First-principles data

Compound & System & Theory & Remark & Result \\
\hline
cubic BN (F-43m) with Ge/(Ge+N) = 6.25% (5.3×10²¹ cm⁻³) & periodic doping, neutral charge state, lattice vectors held at pristine r2SCAN values, -43m symmetry at the dopant & r2SCAN & not checked against measurements; another form is close in energy, and other methods may prefer it & average first-shell distance around germanium 1.829 angstrom; displacement Δr of Ge relative to the host lattice site 0.00 angstrom; magnetic moment per impurity atom 1 Bohr magnetons; mean undoped-host bond length at the substitution site 1.563 angstrom; average linear lattice strain if the cell were allowed to relax 2.423 %; doping-induced linear strain coefficient β (ε = βN) 4.56 Å^3 \\
GaP (F-43m) with Ge on 6.25% of the Ga sites (1.5×10²¹ cm⁻³) & periodic array of neutral dopants, at the undoped r2SCAN lattice, site symmetry -43m & r2SCAN & not checked against measurements & average first-shell distance around germanium 2.392 angstrom; displacement Δr of Ge relative to the host lattice site 0.00 angstrom; mean undoped-host bond length at the substitution site 2.361 angstrom \\
WSe$_{2}$ (2H polytype, P63/mmc) containing 6.7×10²⁰ Ge atoms per cm³ on 2.08% of its Se lattice sites & bulk layered, fixed cell of the undoped crystal (r2SCAN+rVV10), periodic neutral dopants, 3m site & r2SCAN+rVV10 & not checked against measurements & average first-shell distance around germanium 2.468 angstrom; displacement Δr of Ge relative to the host lattice site 0.24 angstrom; mean undoped-host bond length at the substitution site 2.533 angstrom \\